Calculated properties

| Crystal | Space group | Case | Theory | Electronic density of states near the Fermi level (within about 0.4 eV) [states/eV per atom] |
|---|---|---|---|---|
| TaTi3Si4 | Pmmm | W substituting for Ta, 1 in 4 | r²SCAN | 0.548 |